First-principles data

[AM05] B1 ZrN, (110) face, 9.7 Å thick film: electronic density of states near the Fermi level (within about 0.2 eV) = 0.308 states/eV per atom
[DFT-r2SCAN] Ti2WCo3Ge3 [Amm2, orthorhombic], (010) face, 15.7 Å thick film: electronic density of states near the Fermi level (within about 0.2 eV) = 0.506 states/eV per atom, spin polarisation of the electronic states near the Fermi level = 4.27 %, largest local spin magnetic moment μ_spin = 1.692 μ_B
[DFT-HSE06] La3Fe2N3P2 [I4/mmm, tetragonal], (100) face, 3.8 Å thick film: electronic density of states near the Fermi level (within about 0.2 eV) = 0.106 states/eV per atom, spin polarisation of the electronic states near the Fermi level = -11.65 %, largest local spin magnetic moment μ_spin = 2.881 μ_B
[r2SCAN+SOC] VPt [P4/mmm, tetragonal], (110) face, 5.7 Å thick film: electronic density of states near the Fermi level (within about 0.2 eV) = 1.022 states/eV per atom
[DFT-HSE06] Ta5Fe [P4/mmm]: electronic density of states near the Fermi level (within about 0.2 eV) = 0.735 states/eV per atom, spin polarisation of the electronic states near the Fermi level = 5.59 %, largest local spin magnetic moment μ_spin = 2.382 μ_B
[DFT-r2SCAN] Cr4Al, (110)-oriented slab, ≈9-Å-thick layer, film plane {310} in the underlying cubic frame: electronic density of states near the Fermi level (within about 0.2 eV) = 0.641 states/eV per atom
[HSE12s] LaPdGeP [P4/nmm, tetragonal], (100) face, 8.3 Å thick film: electronic density of states near the Fermi level (within about 0.2 eV) = 0.340 states/eV per atom
[DFT-r2SCAN] Au3Sn4 [C2/m, monoclinic]: electronic density of states near the Fermi level (within about 0.2 eV) = 0.363 states/eV per atom, GH = 16.16 GPa, Hill-averaged Young's modulus = 45.40 GPa, νH = 0.405, longitudinal wave speed cL in a polycrystal = 3.094 km/s, polycrystalline transverse sound velocity = 1.239 km/s